GaInO4Zn (R3m), ordered model, (1 Ga + 3 Zn)-coordinated O site / r2SCAN / smallest eigenvalue of the on-site force-constant matrix of O 13.2 eV/Å² / on-site force constant of O along the intermediate principal axis 13.2 eV/Å²